Task: estimate the HSE06 hybrid DFT result for the point defect Mn_{In} in zincblende InP [F-43m] (spin-5/2 center with charge -1 and near-Td symmetry).
Answer: net spin on all the In atoms 0.15 electrons, net spin on all the Mn atoms 4.70 electrons and net spin on all the P atoms 0.15 electrons